Simulation summary

formula; space group; system; functional; remark; result
sinoite (disilicon dinitride oxide); -; vacancy-Al pair (v_{N}–Al_{Si}), charge -1, spin 1/2, about C1 symmetry, nucleus: Si with 1 O at 1.63 Å and 3 N at 1.70 to 1.73 Å, 2.95 Å from the atom with the most spin; DD-PBE0 on HSE06 geometries; the isotropic part lacks core polarization; "isotropic hyperfine interaction with the ²⁹Si nucleus -29.3 MHz; silicon-29 dipolar hyperfine coupling constant (A∥ − A_iso)/2 -2.12 MHz"
gas-phase reaction AsH2(NEt2) → AsH3 + EtN=CHMe; -; -; r2SCAN-D4//PBE0-D3(BJ); not checked against measurements; ΔH‡_298K for a single step 299.9 kJ mol⁻¹
dimerized Ge(100)-(2×1) with one terminal Ge-Br bond per dimer atom; -; "etch step (*Ge)2GeBr2 + HF(g) → (*Ge)GeBr2F + *GeH (HF breaking the Ge-Ge back bond; once the site has reacted with 1 Br2), 1.28 nm² surface cell"; rev-vdW-DF2//r2SCAN+rVV10; "r2SCAN+rVV10 missed its lab check on barriers; a barrierless path may exist; a higher saddle may lie on the way; a ligand bridges two atoms, which the equation doesn't show; includes the strain of a crowded layer; other bonds change too; the saddle covers only a later part of the step; the saddle covers only part of the step"; reverse barrier 0.45 eV
copper; Fm-3m; substitutional Mo impurity (Mo_{Cu}); DFT (r2SCAN); -; "QTAIM atomic charge q(Mo) 0.59 e; local magnetic moment on Mo 0.0 Bohr magnetons; trace of the relaxation volume tensor 5.7 Å3; shortest Mo-Cu interatomic distance 2.57 Å"
the gas-phase reaction Si(tBu)F3 → SiF3 + tBu; -; -; a collision-limit estimate on PBE0-D3(BJ); not checked against measurements; "log10 of an upper bound on the high-pressure rate constant in s⁻¹ at 200 °C -19.3; log10 of an upper bound on the high-pressure rate constant in s⁻¹ at 300 °C -12.4; log10 of an upper bound on the high-pressure rate constant in s⁻¹ at 400 °C -7.6"
pristine Ru(0001); -; "reaction [C2H3O2]* + AlMe3 → Me* + [C2H3O2]AlMe2* (AlMe3 = trimethylaluminium) at a full inhibitor layer of acetic acid (bound by AcOH → C2H3O2* + ½ H2; 7.6 per nm²), 1.57 nm² supercell"; r2SCAN+rVV10; -; "qB(reacting Ru, TS) from Bader charge analysis 0.21 e; qB(reacting O, TS) from Bader charge analysis -1.21 e; qB(reacting Al, TS) from Bader charge analysis 2.41 e; qB(reacting C, TS) from Bader charge analysis -0.76 e"
a-InGaZnO4; -; "In atom (with a share of the trapped electrons; neighbours O at 2.08, 2.09 and 2.20 Å; nearest metal In at 2.75 Å; 2.76 Å from the defect) at interstitial H (charge -1; as a hydroxyl; nearest metals Zn at 2.4 Å, Ga at 2.4 Å, Zn at 2.5 Å, In at 2.7 Å and In at 2.8 Å)"; r2SCAN ΔSCF; "not checked against measurements; a learned potential made the glass; metals trap two of the electrons, and in HSE06 such forms are almost never as stable as charge +1; without the cell's charged background, about 0.2 eV higher per unit of positive charge"; In 3d core-level binding energy shift relative to the In average in the defect-free film -0.29 eV
monoclinic HfO2; P21/c; Ru on Hf's site, in its lowest form at each charge; DD-r2SCAN; "the supercell may bias an open shell's anisotropy; not checked against measurements"; "linear strain dependence of the formation energy under in-plane biaxial tension on (001), defect charge +1, Fermi level pinned at the valence band edge 156 meV/%; ∂E_form/∂ε for [100] uniaxial loading with free lateral relaxation, tensile strain positive, charge +1, Fermi energy at the VBM 51 meV/%"
Ni-terminated δ-Ni2Si(100) with a flat, clean surface; -; cut with its top layer 0.19 Å above the next (Si) layer, primitive surface cell; DFT (r2SCAN); not checked against measurements; electron interband reflection coefficient 0.36
reaction of adsorbed TaCl with adsorbed H to give adsorbed Ta and adsorbed HCl on the Al-terminated (110) surface of Al3Ta; -; -; optB88-vdW//rev-vdW-DF2; this method puts whole depositions too far uphill; reaction energy with each species adsorbed separately 2.11 eV
clean TiN(100); -; "reaction [C4H9O3P]H* + MoO2Cl2 → [C4H9O3P]MoO2Cl* + HCl at a full inhibitor layer of butylphosphonic acid (bound by BuPO3H2 → PC4H10O3* + ½ H2; 5.6 per nm²), less one molecule per cell,, 1.78 nm² supercell"; r2SCAN+rVV10; not checked against measurements; "E(adsorbed products) − E(separated reactants) -0.56 eV; E(separated products) − E(separated reactants) -0.58 eV"
an O vacancy near the interface of Al2O3 on GaN(0001); -; 4.7 Å into the amorphous Al2O3 from interface 2, the N face, (000-1), of GaN against Al2O3, at a site bonded to 3 Al; TASK; "one site in one model; includes a wider rearrangement of the stack; a lower structure may be missing; the same calculation in HSE06 missed its lab check"; (+2/+1) charge transition level above the VBM of GaN 2.26 eV
isolated neutral Li–Kr atom pair; -; lowest-energy electronic solution found, head-on encounter, energy as ECM; scalar-relativistic MP2; not checked against measurements; "r_min at 1 eV 1.957 Å; r_min at 3 eV 1.660 Å; r_min at 10 eV 1.342 Å; r_min at 30 eV 1.039 Å; r_min at 100 eV 0.709 Å; r_min at 300 eV 0.4883 Å"
Al2O3 on (001)-oriented Si; -; mean line of the regular O atoms inside the amorphous Al2O3 in a stack; PBEsol on HSE06 geometries; one small model of the interface; site-to-site standard deviation of the initial-state O 1s binding energy shift 0.49 eV
180° polarization domain wall on (11-20) in wurtzite-structure CdS; -; IDB with armchair geometry; HSE06 on r2SCAN+rVV10 geometries; not checked against measurements; "γDW 109.6 mJ/m²; domain-wall migration barrier per unit area 95.2 mJ/m²"
the gas-phase dissociative electron attachment e⁻ + GeClI → GeCl⁻ + I; -; -; B2GP-PLYP-D3(BJ)//ωB97X-D3(BJ); not checked against measurements; thermochemical threshold at 0 K 1.56 eV
Si–N bond cleavage in SiF3-NHSiH3 (a silicon nitride cluster model) by HF2⁻ with NH4⁺ in aqueous solution; -; 3 additional explicit water molecules, 1 M preassociated etchant, associative pathway; LC-ωPBE-D3(BJ)/SMD//B3LYP-D4; this method missed its lab check; Gibbs free energy change from the separated reactants to the product complex at 25 °C -71.9 kJ mol⁻¹
oxidation of the germanium model compound GeH2(GeH3)–GeH3 at its Ge–Ge bond by the ClO⁻ anion in water; -; 3 additional explicit water molecules, 1 M etchant, single-step oxidation; ωB97M-V/C-PCM//B3LYP-D4; this method missed its lab check; "relative Gibbs energy of the pre-reactive complex (25 °C, separated reactants as zero) 40.3 kJ mol⁻¹; Gibbs energy of the transition state relative to the separated reactants (2 Ge-O bonds form, Ge-Ge breaks and O-Cl breaks, 25 °C) 121.2 kJ/mol; Gibbs free energy change from the separated reactants to the product complex at 25 °C -295.7 kJ mol⁻¹"
HfRuSi; Ima2; structure optimized with r2SCAN, axes chosen so that b > a > c; HSE06 + Boltzmann transport with a constant mean free path; not checked against measurements; "Δρ⊥/ρ0 (orbital, averaged over three axes, Bλ = 100 T·nm) 1.7 %; Δρ⊥/ρ0 (orbital, averaged over three axes, Bλ = 1000 T·nm) 31 %; longitudinal orbital magnetoresistance Δρ/ρ at Bℓ = 100 T nm, averaged over three axes 0.51 %; longitudinal orbital magnetoresistance Δρ/ρ at Bℓ = 1000 T nm, averaged over three axes 8.4 %"
gas-phase DI channel e⁻ + RuI(CO) → 2e⁻ + Ru(CO)⁺ + I; -; -; r2SCAN-D4//ωB97X-D3(BJ); "not checked against measurements; a ground state's spin is unsure"; thermochemical threshold at 0 K 10.27 eV
rock-salt ZnO doped with 41.7 at.% Cd (cation basis); -; fully relaxed Zn28Cd20O48 supercell, one special quasi-random structure; HSE06 on r2SCAN+rVV10 geometries; not checked against measurements; "VBM position with the wurtzite VBM as zero, anion-aligned 0.22 eV; shift of the conduction band minimum from its wurtzite-phase value, referenced to the anions 0.04 eV"
polar orthorhombic (Pca21) HfO2 with Ce on 6.25% of the cation sites; -; (001) film, equibiaxial strain +2%, one SQS realization, cell contents Hf30Ce2O64; r2SCAN+rVV10; -; "unit-cell volume per cation site 34.56 Å3; average anion off-centering along the polar direction, relative to the fluorite sites 0.259 Å; average biaxial film stress σf (compressive negative) 8.5 GPa"
fluorinated (0001)-oriented alpha-phase Al2O3, fluorine areal density 15.3×10¹⁴ cm⁻²; -; reaction Al* + F* + Al(CH3)3(g) → Al(CH3)* + AlF(CH3)2(g) at a top Al atom (originally bonded to 3 O and 3 F), 1.37 nm² surface cell; RPBE//r2SCAN+rVV10; not checked against measurements; reaction energy of ligand uptake 0.97 eV
amorphous SiO2 with 4.1 OH per nm²; -; "MoO2Cl2 adsorbed on a full inhibitor layer of pivalic acid (bound by tBuCOOH + OH* → C5H9O2* + H2O; 2.8 per nm²), less one molecule per cell,, 1.45 nm² cell"; r2SCAN+rVV10; "one patch of a glass that a learned potential made; the slab has a lower form"; "nearest-neighbor distance from the molecule's Mo to inhibitor O 2.33 Å; height of the precursor Mo atom above the topmost heavy atom of the undisturbed layer -3.7 Å; net QTAIM (Bader) charge of the adsorbed species -0.05 e"